Calculated properties

* Tl$_{2}$O$_{2}$ClBr (Pmm2, No. 25): LDA volume 21 Å^3/atom
* CdHgTe2 (Pmm2): r²SCAN+rVV10 computed minimum direct band gap 0.290 eV